Calculated properties

formula, space group, system, functional, remark, result
MgSc2Hf, "R-3m, No. 166", -, r2SCAN, -, DOS near EF (about ±0.2 eV) 1.229 states/eV per atom; average band velocity magnitude at EF 1.824 10⁵ m/s
V4GaGeC2, "P-6m2, No. 187", "(11-20) face, t_film = 4.4 Å", HSE12, -, workfunction 3.83 eV
HfTi2Al2, -, "(100) surface slab, roughly 7 angstroms thick, using the ordered phase's crystallographic axes, outermost aluminum atoms replaced by indium", WC, -, DOS near EF (about ±0.2 eV) 1.155 states/eV per atom
Ti5V2C3, R-3m, "O substituting for C (site 1 of 2), 1 in 12", HSE06, "doubtful: the cells may differ in a second way, such as a distortion that only some of them made, so their differences needn't come from the stated change", DOS near EF (about ±0.4 eV) 0.508 states/eV per atom
FrAsH, C2/m, "(010) surface, 11.5 Å film", r2SCAN, -, calculated bandgap 0.47 eV
TiNbN2, P2/m, -, r2SCAN, -, unit-cell parameter a 4.333 angstrom; length of lattice vector b 4.334 angstrom; cell length c 6.845 angstrom
Ti3Ta2NbRu6, "P4mm, No. 99", "neutral vacant Ti site (site 1 of 3), vs. pure elements, 24 atoms/cell", LDA, doubtful: it includes the strain energy of another functional's geometry, energy of formation 2.62 eV
Mo3B2, "P4/mbm, No. 127", "Cu dopant on a Mo site (12-fold site), 1 out of 18", PBEsol, doubtful, substitution energy 0.27 eV